Crystal	Case	Functional	Length of the Al-H bond before it breaks [Å]
otherwise clean AlAs(110) surface	reaction H* → H(g) (desorption of a radical) at a surface Al atom, next to an unterminated As atom, 1.36 nm² supercell	r²SCAN+rVV10	1.58